According to r²SCAN+rVV10, orthorhombic SrAg2SiSe4 [I222] has an energy separation between the two highest valence bands of 1.70 eV. According to r²SCAN shifted to the HSE06 gap, rhombohedral SrEu2V2O8 [R-3m] has a computed blueshift of the absorption onset from the bandgap of 0.06 eV, a direct absorption onset at α = 10 μm⁻¹ of 1.83 eV, an absorption coefficient at 589 nm from direct transitions of 42 per μm and an ideal solar conversion efficiency of a 0.5 micron thick PV cell without phonon-assisted absorption of 24.2 %. At the DFT (r2SCAN) level, orthorhombic AgZn3Al2 [Pmc2_1] shows an Ag 4d partial density of states at the Fermi level per eV per Ag atom of 0.061, a Zn 3d partial density of states at the Fermi level per eV per Zn atom of 0.011 and an Al 3p partial density of states at the Fermi level per eV per Al atom of 0.29. According to DFT (r2SCAN), tetragonal Ca2MgCu4 [I4/mcm] has a Drude plasma frequency of 4.48 eV, a root mean square (RMS) electron velocity on the Fermi surface of 6.19 ×10⁵ m/s, a resistivity–mean free path product (ρλ) of 16.1 ×10⁻¹⁶ Ω m², a lowest free-carrier plasma energy of 3.43 eV, a maximum plasma frequency of 4.93 eV and a resistivity × MFP along the best axis of 13.7 ×10⁻¹⁶ Ω m². According to DFT (r2SCAN), tetragonal MgBeSi2As4 [I-4] has a B_0 of 73 GPa. According to DFT (r2SCAN), L12 Pd3Au has an elastic tensor component C11 of 208 GPa, an elastic tensor component C12 of 157 GPa and an elastic tensor component C44 of 72.8 GPa. At the DFT (r2SCAN) level, Mn2Pt3Cu [Pmmm] shows a Mn 3d partial density of states at the Fermi level per eV per Mn atom of 0.19, a Pt 5d partial density of states at the Fermi level per eV per Pt atom of 0.26 and a Cu 3d partial density of states at the Fermi level per eV per Cu atom of 0.18. According to DFT (r2SCAN), orthorhombic ZrTiZnN [Cmcm] has an unsigned quadrupole coupling constant (QCC) of Ti of 14.8 MHz, a highest-frequency Ti NQR line of 3.04 MHz, an EFG tensor eigenvalue V_zz for Zn of 4.63 ×10²¹ V/m², a Zn quadrupolar asymmetry parameter η_Q of 0.13, an unsigned quadrupole coupling constant (QCC) of Zn of 13.7 MHz and a highest-frequency Zn NQR line of 4.08 MHz.